Simulation summary

tetragonal Ni$_{7}$Ge$_{2}$Si [#139], (100) face, slab thickness = 3.6 Å by HISS (remark: doubtful: it includes the strain energy of another functional's geometry) => γ$_{surf}$ 1.77 J/m²
tetragonal AlSb [#136], (001) face, slab thickness = 10.9 Å by DFT (r2SCAN) => ionization energy 5.04 eV [experimental value: AlSb (phase not stated): ionisation energy 5.22 eV (photothreshold)]